Simulation summary

Compound & Symmetry & Case & Functional & Shortest Pb–N separation, defect charge +1 [angstrom] & Pb off-site displacement, q = +1 [angstrom] & Shortest Pb–N separation, defect charge 0 [angstrom] & Pb off-site displacement, q = 0 [angstrom] & Shortest Pb–N separation, defect charge -1 [angstrom] & Pb off-site displacement, q = -1 [angstrom] \\
\hline
Al7BN8 & Cm, monoclinic & point defect Pb(B), an ordered alloy & DD-RSH-CAM & 2.12 & 0.08 & 2.24 & 0.09 & 2.33 & 0.11 \\